Computed values

dissociative electron attachment to gas-phase GeBrI2 yielding Br⁻ and GeI2 by B2GP-PLYP-D3(BJ)//ωB97X-D3(BJ) (remark: not checked against measurements) → thermochemical onset at 0 K -1.56 eV
gas-phase ion-pair formation e⁻ + AlEtCl → AlEt⁺ + Cl⁻ + e⁻ by r2SCAN-D4//ωB97X-D3(BJ) (remark: not checked against measurements) → thermochemical onset at 0 K 7.69 eV
the gas-phase dissociative electron attachment e⁻ + AuCl(N2) → Au(N2) + Cl⁻ by CCSD(T)//ωB97X-D3(BJ) (remark: not checked against measurements; a ligand is only loosely held, with no true bond) → thermochemical onset at 0 K 0.52 eV
the gas-phase dissociative ionization e⁻ + SiMe2 → SiMe⁺ + CH3 + 2 e⁻ by B2GP-PLYP-D3(BJ)//ωB97X-D3(BJ) (remark: not checked against measurements) → thermochemical onset at 0 K 10.01 eV
dissociative electron attachment to gas-phase HfH2F yielding H⁻ and HfHF by ωB97M-V//ωB97X-D3(BJ) (remark: not checked against measurements; a structure keeps a stray imaginary mode; spin-contaminated) → thermochemical onset at 0 K 2.40 eV
dissociative ionization of gaseous IrO(OH)2 into Ir(OH)2 + O⁺ + 2 e⁻ by electron impact by B2GP-PLYP-D3(BJ)//ωB97X-D3(BJ) (remark: not checked against measurements; includes a large, rough spin-orbit shift; a ground state's spin is unsure) → thermochemical onset at 0 K 18.73 eV
gas-phase electron-impact dissociative ionization e + BH3(AsH3) → BH2(AsH3)⁺ + H + 2e by B2GP-PLYP-D3(BJ)//ωB97X-D3(BJ) (remark: not checked against measurements) → thermochemical onset at 0 K 10.41 eV
gas-phase ion-pair formation e⁻ + AlMe(NH2) → AlMe⁺ + NH2⁻ + e⁻ by CCSD(T)//ωB97X-D3(BJ) (remark: not checked against measurements) → thermochemical onset at 0 K 10.07 eV
gas-phase dissociative ionization e⁻ + Mo(NtBu)2Me → Mo(NtBu)Me⁺ + NtBu + 2 e⁻ by r2SCAN-D4//ωB97X-D3(BJ) (remark: not checked against measurements) → thermochemical onset at 0 K 11.03 eV
electron-induced dipolar dissociation of gaseous SbH2(SH) into SbH2⁺ and SH⁻ by ωB97M-V//ωB97X-D3(BJ) (remark: not checked against measurements) → thermochemical onset at 0 K 8.85 eV
the gas-phase dissociative electron attachment e⁻ + SiFClI → SiFCl + I⁻ by PBE0-D3(BJ)//ωB97X-D3(BJ) (remark: not checked against measurements) → thermochemical onset at 0 K -1.45 eV
gas-phase dissociative ionization e⁻ + GeCl4(NMe3) → GeCl4 + NMe3⁺ + 2 e⁻ by PBE0-D3(BJ)//ωB97X-D3(BJ) (remark: not checked against measurements) → thermochemical onset at 0 K 7.80 eV
process e⁻ + Te(CF3) → Te⁻ + CF3 (DEA, gas phase) by ωB97M-V//ωB97X-D3(BJ) (remark: not checked against measurements) → thermochemical onset at 0 K 0.30 eV
the gas-phase dissociative ionization e⁻ + Ti(OEt)4 → Ti(OEt)3 + OEt⁺ (rearranged) + 2 e⁻ by ωB97M-V//ωB97X-D3(BJ) (remark: not checked against measurements) → thermochemical onset at 0 K 10.13 eV
the gas-phase ion-pair formation e⁻ + GaH(OtBu) → GaH⁻ + OtBu⁺ (rearranged) + e⁻ by r2SCAN-D4//ωB97X-D3(BJ) (remark: not checked against measurements) → thermochemical onset at 0 K 8.15 eV
dissociative electron attachment to gas-phase MoBr(CO)3 yielding Br⁻ and Mo(CO)3 by CCSD(T)//ωB97X-D3(BJ) (remark: not checked against measurements) → thermochemical onset at 0 K -0.24 eV
the gas-phase dissociative ionization e⁻ + SiHF → SiF + H⁺ + 2 e⁻ by r2SCAN-D4//ωB97X-D3(BJ) (remark: not checked against measurements) → thermochemical onset at 0 K 16.62 eV
gas-phase dissociative ionization e⁻ + ZrCp(NMe2)2 → ZrCp(NMe2)⁺ (rearranged) + NMe2 + 2 e⁻ by r2SCAN-D4//ωB97X-D3(BJ) (remark: not checked against measurements) → thermochemical onset at 0 K 8.82 eV
the gas-phase ion-pair formation e⁻ + HfH3(SH) → HfH2(SH)⁺ + H⁻ + e⁻ by PBE0-D3(BJ)//ωB97X-D3(BJ) (remark: not checked against measurements) → thermochemical onset at 0 K 9.75 eV
dissociative ionization of gaseous CClI into CI + Cl⁺ + 2 e⁻ by electron impact by PBE0-D3(BJ)//ωB97X-D3(BJ) → thermochemical onset at 0 K 16.42 eV
the gas-phase dissociative ionization e⁻ + ZrEtCl → ZrCl + C2H5⁺ + 2 e⁻ by r2SCAN-D4//ωB97X-D3(BJ) (remark: not checked against measurements; a ground state's spin is unsure) → thermochemical onset at 0 K 11.06 eV
the gas-phase dissociative ionization e⁻ + AlH(OiPr) → Al(OiPr)⁺ + H + 2 e⁻ by B2GP-PLYP-D3(BJ)//ωB97X-D3(BJ) (remark: not checked against measurements) → thermochemical onset at 0 K 9.86 eV
gas-phase dissociative electron attachment e⁻ + Ru(EtCp)Et → Ru(EtCp)⁻ + C2H5 by ωB97M-V//ωB97X-D3(BJ) (remark: not checked against measurements; a ground state's spin is unsure) → thermochemical onset at 0 K 2.75 eV
F atom elimination from (SiF3)2O upon gas-phase electron capture to leave the SiF3OSiF2⁻ anion, parent molecule: hexafluorodisiloxane by CCSD(T)//ωB97X-D3(BJ) (remark: not checked against measurements) → thermochemical onset at 0 K 4.38 eV
gas-phase electron-impact dissociative ionization e + WO2 → WO⁺ + O + 2e by CCSD(T)//ωB97X-D3(BJ) (remark: not checked against measurements; a large triples correction) → thermochemical onset at 0 K 14.68 eV
the gas-phase dissociative ionization e⁻ + RuOF2 → RuF2 + O⁺ + 2 e⁻ by PBE0-D3(BJ)//ωB97X-D3(BJ) (remark: not checked against measurements) → thermochemical onset at 0 K 17.75 eV
gas-phase dissociative ionization e⁻ + AlMe2(acac) → AlMe(acac) + CH3⁺ + 2 e⁻, acac: acetylacetonato by r2SCAN-D4//ωB97X-D3(BJ) (remark: not checked against measurements) → thermochemical onset at 0 K 13.63 eV
dissociative ionization of gaseous Si2HCl5 into SiCl3SiHCl + Cl⁺ + 2 e⁻ by electron impact, parent molecule: pentachlorodisilane by CCSD(T)//ωB97X-D3(BJ) (remark: not checked against measurements) → thermochemical onset at 0 K 17.49 eV
I atom elimination from SiFClI2 upon gas-phase electron capture to leave the SiFClI⁻ anion by r2SCAN-D4//ωB97X-D3(BJ) (remark: not checked against measurements) → thermochemical onset at 0 K 0.20 eV
gas-phase dissociative ionization e⁻ + AlH2(vinyl) → AlH(vinyl) + H⁺ + 2 e⁻ by r2SCAN-D4//ωB97X-D3(BJ) (remark: not checked against measurements) → thermochemical onset at 0 K 17.05 eV
the gas-phase dissociative electron attachment e⁻ + IrS3 → IrS2⁻ + S by CCSD(T)//ωB97X-D3(BJ) (remark: not checked against measurements; some of this molecule's thresholds have a large triples correction) → thermochemical onset at 0 K 0.53 eV
fragmentation of the vapor-phase BF3(py) complex on electron capture into a BF3⁻ ion and a pyridine molecule, py: pyridine by r2SCAN-D4//ωB97X-D3(BJ) (remark: not checked against measurements) → thermochemical onset at 0 K 1.43 eV